Computed values

compound, space group, method, remark, volume per atom [A^3/atom]
KNaZn2P2, P4mm, DFT (PBEsol), -, 20.6
BaSrAg2PAs, Imm2, r2SCAN meta-GGA, -, 25.6
LiHfPdAl, F-43m, WC, -, 15.4
PrNiB2, Amm2, MS-B86bl, not the ground state, 14.6